We ran r2SCAN meta-GGA on Ir2 Mg1 Zr1 (P4/mmm, No. 123) and found that its electric field gradient V$_{zz}$ at Mg is 0.05 ×10²¹ V/m², its asymmetry parameter of the electric field gradient at Mg is 0.00, its Mg quadrupolar coupling constant C$_{Q}$ (absolute value) is 0.264 MHz, its highest nuclear quadrupole resonance frequency of magnesium is 0.079 MHz, its electric field gradient V$_{zz}$ at Zr is -2.48 ×10²¹ V/m² and its asymmetry parameter of the electric field gradient at Zr is 0.00.

We ran r2SCAN+rVV10 on Ag3 Br6 I1 (P2$_{1}$, No. 4) and found that its electric field gradient V$_{zz}$ at I is -135 ×10²¹ V/m², its asymmetry parameter of the electric field gradient at I is 0.33, its I quadrupolar coupling constant C$_{Q}$ (absolute value) is 2249 MHz and its highest nuclear quadrupole resonance frequency of iodine is 661 MHz.

When Cl2 I4 K2 Ti1 (C2/m, No. 12) is calculated with r2SCAN+rVV10, the electric field gradient V$_{zz}$ at Cl is 6.23 ×10²¹ V/m², the asymmetry parameter of the electric field gradient at Cl is 0.01, the Cl quadrupolar coupling constant C$_{Q}$ (absolute value) is 12.3 MHz and the highest nuclear quadrupole resonance frequency of chlorine is 6.16 MHz.

When Rb2BaMnI6 (R-3) is calculated with r2SCAN+U+rVV10, the electric field gradient V$_{zz}$ at I is 19.7 ×10²¹ V/m², the asymmetry parameter of the electric field gradient at I is 0.05, the I quadrupolar coupling constant C$_{Q}$ (absolute value) is 327 MHz and the highest nuclear quadrupole resonance frequency of iodine is 98.2 MHz.